First-principles data

the gas-phase dissociation ZrMe2⁺ → ZrMe⁺ + CH3 was studied in ωB97M-V//ωB97X-D3(BJ) (remark: not checked against measurements), where its energy change on dissociation at 0 K equals 3.01 eV.
O_i migration in cubic Al3Sc (Pm-3m) was studied in RPBE on rescaled r²SCAN geometries (remark: not checked against measurements), where its 3D migration energy barrier E_m without zero-point correction equals 0.53 eV and its migration energy E_m for three-dimensional diffusion including r2SCAN ZPE equals 0.49 eV.
Within LAK on r²SCAN geometries, an O atom (neighbours Ga at 1.82 Å (which has 3 O), In at 2.13 Å (5 O), In at 2.19 Å (6 O); 2.79 Å from the defect) at an O vacancy (charge +1; the missing O was bonded to 1 In and 2 Ga; nearest metals Ga at 1.8 Å, Ga at 2.0 Å, In at 2.5 Å, In at 3.2 Å and Ga at 3.7 Å) in a-InGaZnO4 obtained at a quenching rate of 3 K ps⁻¹ (remark: not checked against measurements; a learned potential made the glass; this form is never the stable one in HSE06) is found to have an isotropic ¹⁷O hyperfine constant a_iso of -28.8 MHz, a ¹⁷O hyperfine principal value (smallest in magnitude) of -12.4 MHz, an intermediate-magnitude principal component of the oxygen-17 hyperfine interaction of -13.1 MHz and a principal ¹⁷O hyperfine coupling constant of largest magnitude of -61.0 MHz.
MoO adsorbed on the Mo(110) surface precovered with 10.7 × 10^14 O atoms/cm² (lateral cell area: 1.12 nm²) was studied in RPBE//rev-vdW-DF2 (remark: the same calculation in rev-vdW-DF2 missed its lab check on clean surfaces; the layer rearranges into a higher form than its reference, and a lower one may exist; an adsorbed state may be short-lived; the layer has a lower arrangement that the search missed), where its ΔE_f (vs. Mo(s), H2O(g), H2(g)) equals 1.20 eV and its weakening of adsorption relative to the clean surface (positive if weaker) equals 1.09 eV.
Within ωB97M-V//r²SCAN+rVV10, the reaction Cl* + Si2H6 → H* + SiH2(SiH3)Cl on Cl-capped silicon (100)-(2×1) surface, one Cl on each atom of the dimers (slab cell with a surface area of 1.18 nm²) (remark: r2SCAN+rVV10 missed its lab check on barriers; a lower, reacted state exists) is found to have an activation barrier relative to the adsorbed state of 1.53 eV.
Within HSE06-D3(BJ)//r²SCAN+rVV10, an inhibitor layer of pyridine (bound by pyridine + H* → C5H6N*) on amorphous TiO2 with 4.1 OH/nm² (slab cell with a surface area of 1.46 nm²) (remark: r2SCAN+rVV10 missed its lab check on layers' densities and losses; one patch of a glass that a learned potential made) is found to have a coverage-dependent reaction energy per added molecule (0 to 0.7 molecules per nm²) of -1.61 eV.
Within r²SCAN+rVV10, a top Ga atom (originally bonded to 5 F) carrying 1 C2H5 (the surface has 1 F fewer) on GaF3(01-12) at its fivefold site (A = 2.01 nm² per surface cell) (remark: a state may be metastable) is found to have a Bader atomic charge of Ga of 1.92 e, a total Bader charge on the ligands of -0.27 e, an outward movement of the Ga atom of 0.44 Å, a bond length from the Ga atom to its nearest bonded surface atom of 1.93 Å and a number of surface atoms still bonded to the Ga atom of 5.
Within optB88-vdW//rev-vdW-DF2, the reaction Rh(C2H4)2(Cp)* → Rh(C2H4)(Cp)* + C2H4* on Rh(111) precovered with 5.7 NH per nm² (lateral cell area: 1.57 nm²) (remark: the same calculation in rev-vdW-DF2 missed its lab check on clean surfaces' barriers; it binds differently on the clean surface) is found to have a ΔΔE_TS (covered − clean, each vs. gas phase) of 0.35 eV.